Calculated properties

rev-vdW-DF2 gives a W-on-Sn substitution in SnPd2 in Pnma, orthorhombic (1/8 substitution) a DOS near E_F (about ±0.4 eV) of 0.494 states/eV per atom.
hybrid DFT (HSE06) gives an Al-on-Pt substitution (11-fold site) in hexagonal Pt2Si (doped with 16.7% aluminum) a DOS near E_F (about ±0.4 eV) of 0.166 states/eV per atom.
SCAN+rVV10 predicts that GaIrFe in P-62m, hexagonal has a DOS near E_F (about ±0.4 eV) of 0.467 states/eV per atom, a DOS spin polarization near E_F of -23.11 % and a max. atomic spin moment m_s of 3.195 μB.
DFT (r2SCAN) predicts that a neutral H interstitial in Pd2YbSi2 in I4/mmm, tetragonal (25-atom simulation cell) has a DOS near E_F (about ±0.4 eV) of 0.458 states/eV per atom.
DFT-PBEsol gives Ga5Mn6 in P6_3/mmc, hexagonal a DOS near E_F (about ±0.4 eV) of 0.743 states/eV per atom, a DOS spin polarization near E_F of 20.69 % and a max. atomic spin moment m_s of 2.343 μB.
HISS gives a Sn-on-Mg substitution (next to 3 Mg, 3 Pd and 1 Zn) in ZnPd2Mg6 in P-3m1, trigonal (1/24 substitution) a DOS near E_F (about ±0.4 eV) of 0.249 states/eV per atom.
hybrid DFT (HSE06) predicts that a neutral Rh-on-Pd antisite in RhPd2In4 in I4/mmm (28-atom cell) has a DOS near E_F (about ±0.4 eV) of 0.378 states/eV per atom.
optB88-vdW gives Al4GaRhSc in P4/mmm, tetragonal a DOS near E_F (about ±0.4 eV) of 0.294 states/eV per atom.